Computed values

With rev-vdW-DF2, we obtain for Ta substituting for Y in Y2C2Se (P-1) (1 in 12) a density of states within about 0.4 eV of the Fermi level of 0.296 states/eV per atom.
With rMGGAC, we obtain for IrAl3 (P63/mmc) a density of states within about 0.4 eV of the Fermi level of 0.179 states/eV per atom.
With LDA, we obtain for trigonal W₃VS₅Se₃ (P3m1) a density of states within about 0.4 eV of the Fermi level of 0.218 states/eV per atom, a spin polarisation near the Fermi level of -4.71 % and a largest spin moment on one atom of 0.492 μB.
With r2SCAN, we obtain for orthorhombic Ti₂In (Cmcm) a density of states within about 0.4 eV of the Fermi level of 0.976 states/eV per atom.
Calculations on Sb substituting for Sn in TiSnPt2Se8 (P3m1) (1 in 4) with r²SCAN+D3(BJ) yield a density of states within about 0.4 eV of the Fermi level of 0.231 states/eV per atom.
Calculations on orthorhombic CuGe₃As₄ (Pmn2₁) with HSE06 yield a density of states within about 0.4 eV of the Fermi level of 0.161 states/eV per atom.
Calculations on tetragonal TaCo₄Al₃ (I4/mmm) with r²SCAN+rVV10 yield a density of states within about 0.4 eV of the Fermi level of 0.335 states/eV per atom, a spin polarisation near the Fermi level of 43.97 % and a largest spin moment on one atom of 0.759 μB.
With HSE12, we obtain for the Au_Ge defect in trigonal NbGe₂ (P3₂12) (substitution level 1/18) a density of states within about 0.4 eV of the Fermi level of 0.235 states/eV per atom.
Calculations on Zn substituting for As in Cu3AsS4 (P-43m) (1 in 8) with r2SCAN yield a density of states within about 0.4 eV of the Fermi level of 0.409 states/eV per atom.
Calculations on monoclinic Ca₂Pt₂SiGe (P2₁) with LDA yield a density of states within about 0.4 eV of the Fermi level of 0.296 states/eV per atom.
With r2SCAN, we obtain for Ba2MgAg3Zn4 (P-4m2) a density of states within about 0.4 eV of the Fermi level of 0.551 states/eV per atom.
Calculations on the Pd_Ti defect in monoclinic TiAu₄ (C2/m) (substitution level 1/6) with HSE03 yield a density of states within about 0.4 eV of the Fermi level of 0.335 states/eV per atom.
With r2SCAN, we obtain for the Ir_Ag defect in cubic Ag (Fm-3m) (substitution level 1/27) (remark: doubtful) a density of states within about 0.4 eV of the Fermi level of 0.252 states/eV per atom.
With HSE06, we obtain for SrIr2Zn (R-3m) a density of states within about 0.4 eV of the Fermi level of 0.480 states/eV per atom.
Calculations on Zr3Co2Zn (P4/mmm) with PBEsol yield a density of states within about 0.4 eV of the Fermi level of 0.928 states/eV per atom.
Calculations on the Hᵢ⁰ defect in monoclinic Pt₃In (C2/m) (32 atoms/cell) with HSE06 yield a density of states within about 0.4 eV of the Fermi level of 0.399 states/eV per atom.